DFT results

MACE-MPA-0 (machine-learned potential) predicts that the (0001) facet of NpCl₃ (P6₃/m, no. 176) (6.3 Å thick) has a surface energy σ of 0.32 J/m². SCAN+rVV10 predicts that the (112̄0) facet of RuTlF₆ (R3̄m, no. 166) (11.6 Å thick) (remark: doubtful: it includes the strain energy of another functional's geometry) has a surface energy σ of 0.16 J/m². MN15-L predicts that a neutral Rh(Al) center (site 8 of 8) in IrRh₂Al₈ (P1, no. 1) (33-atom supercell) has a density of states within about 0.4 eV of the Fermi energy of 0.333 states/eV per atom. vdW-DF gives Sb substituting for In (11-fold site) in Pd2In3 (P-3m1) (1 in 18) (remark: doubtful: it includes the strain energy of another functional's geometry) a substitutional energy of 0.29 eV.